With DFT-HSE06, we obtain for a fluorine atom occupying an oxygen lattice site in La₆MoO₁₂ (R-3, no. 148) (site 18f at 0.04 0.18 0.89) (remark: further charges may be stable) an E(0/1+) - E_VBM of 2.90 eV and an E_CBM - E(0/1+) of 0.82 eV.
Calculations on the (100) surface plane of V₆MoMn (P4/mmm, no. 123) (outermost layer V₃Mn, subsurface V₃Mo) with DFT-r2SCAN yield a work function of 4.62 eV.
With DFT-r2SCAN, we obtain for Ba₂TaO₄ (I4/mmm, no. 139) an enthalpy of formation of -3.05 eV/atom.
With r2SCAN+U+rVV10, we obtain for the (01-13) surface of Ni(OH)2 (P-3m1) (ending in H (out of NiH2) over O, NiH (out of NiH2) and O, from the bulk band edges) an ionisation energy of 4.39 eV.
With PBE0, we obtain for an oxygen–zirconium divacancy in ordered Hf₀.₅Zr₀.₅O₂ (Pc, no. 7) (an ordered alloy) an E(3-/2-) - E_VBM of 5.43 eV and an E(4-/3-) - E_VBM of 5.76 eV.
With DD-RSH-CAM, we obtain for a nitrogen monovacancy in orthorhombic beryllium silicon nitride (Pna2₁, no. 33) (site 4a at 0.08 0.62 0.37) an E(1+/3+) - E_VBM of 1.57 eV, an E_CBM - E(1+/3+) of 5.93 eV, an E(0/1+) - E_VBM of 5.13 eV, an E_CBM - E(0/1+) of 2.37 eV, an E(1-/0) - E_VBM of 5.58 eV and an E_CBM - E(1-/0) of 1.93 eV.
Calculations on a cerium atom occupying a gallium lattice site in ordered Ga₁.₅Al₀.₅O₃ (P-1, no. 2) (site 2i at 0.08 0.32 0.19, in the growth that favours it most) with r2SCAN with HSE06 band edges yield a defect formation energy at mid-gap of 1.25 eV.
With r2SCAN with HSE06 band edges, we obtain for a copper atom occupying a magnesium lattice site in CsMgH₃ (R-3m, no. 166) (site 6c at 0 0 0.38, in equilibrium with the phases into which the crystal would decompose) (remark: further charges may be stable) a defect formation energy at mid-gap of 2.08 eV.